First-principles data

According to DFT-HSE06, Ag on Si's site in 4H-SiC (P63mc) (on the hexagonal site of Si, net spin 3 μB at charge 0 and 2 μB at charge -1) (remark: the spin is unsure; such values missed their lab check) has a luminescence band width at 0 K for capture of an electron by the defect with charge 0 of 0.33 eV and a luminescence band width at 0 K for capture of a hole by the defect with charge -1 of 0.33 eV.
At the HISS level, Rh on Si's site in diamond cubic Si (Fd-3m) (net spin 0 μB at charge +1 and 1 μB at charge 0) (remark: such values missed their lab check) shows a luminescence band width at 0 K for capture of an electron by the defect with charge +1 of 0.13 eV and a luminescence band width at 0 K for capture of a hole by the defect with charge 0 of 0.14 eV.
At the DD-r²SCAN level, interstitial C in m-HfO2 (spin-polarized, total moment 1 μB at charge state +3 and 0 μB at charge state +2, not the lowest-energy structure but a metastable one at charge state +2) (remark: one charge is never the lowest (negative U); such values missed their lab check) shows a luminescence band width at 0 K for capture of an electron by the defect with charge +3 of 0.62 eV.
At the HISS level, a vacancy on the In sublattice in InP (N↑ − N↓ equivalent to 1 μB at q = -2 and 0 μB at q = -3) (remark: such values missed their lab check) shows a luminescence band width at 0 K for capture of a hole by the defect with charge -3 of 0.15 eV.
At the HISS level, a vacancy on the Si sublattice in sinoite (Si2N2O) (spin-polarized, total moment 1 μB at charge state -1 and 0 μB at charge state -2, not the lowest-energy structure but a metastable one at charge state -2) (remark: one charge is never the lowest (negative U); such values missed their lab check) shows a luminescence band width at 0 K for capture of an electron by the defect with charge -1 of 0.75 eV and a luminescence band width at 0 K for capture of a hole by the defect with charge -2 of 0.73 eV.
According to DFT-HSE06, interstitial Cu in α-quartz SiO2 (P3221) (net spin 1 μB at charge 0 and 0 μB at charge -1, in a metastable form at charge 0) (remark: one charge is never the lowest (negative U); such values missed their lab check) has a luminescence band width at 0 K for capture of an electron by the defect with charge 0 of 0.57 eV and a luminescence band width at 0 K for capture of a hole by the defect with charge -1 of 0.55 eV.
At the DFT-HSE06 level, interstitial Au in alpha-Al2O3 (R-3c) (net spin 0 μB at charge +1 and 1 μB at charge 0, in a metastable form at charge +1) (remark: one charge is never the lowest (negative U); such values missed their lab check) shows a luminescence band width at 0 K for capture of an electron by the defect with charge +1 of 0.62 eV and a luminescence band width at 0 K for capture of a hole by the defect with charge 0 of 0.61 eV.
According to HISS, interstitial N in wurtzite GaN (P63mc) (net spin 1 μB at charge +2 and 2 μB at charge +1) (remark: such values missed their lab check) has a luminescence band width at 0 K for capture of an electron by the defect with charge +2 of 0.56 eV.
At the HISS level, Ge on Zr's site in monoclinic ZrO2 (P21/c) (net spin 1 μB at charge -1 and 0 μB at charge -2) (remark: one charge is never the lowest (negative U); the host also self-traps holes; such values missed their lab check) shows a luminescence band width at 0 K for capture of a hole by the defect with charge -2 of 0.62 eV.
According to DFT-HSE06, a vacancy of In in CuAu-I ordered InGaAs2 (P-4m2) (net spin 1 μB at charge 0 and 2 μB at charge -1) (remark: a lower electronic state was found; such values missed their lab check) has a luminescence band width at 0 K for capture of an electron by the defect with charge 0 of 0.15 eV.
According to DD-r²SCAN, Ge on N's site in beta-Si3N4 (P63/m) (on the N site with 3 Si neighbours at a mean 1.74 Å, net spin 0 μB at charge +3 and 1 μB at charge +2, in a metastable form at charge +2) (remark: it has rearranged away from the named sites; one charge is never the lowest (negative U); such values missed their lab check) has a luminescence band width at 0 K for capture of an electron by the defect with charge +3 of 0.52 eV.
At the DFT-r2SCAN level, Ga at a substitutional site in C (Fd-3m) (N↑ − N↓ equivalent to 1 μB at q = 0 and 0 μB at q = -1) (remark: such values missed their lab check) shows a luminescence band width at 0 K for capture of an electron by the defect with charge 0 of 0.32 eV.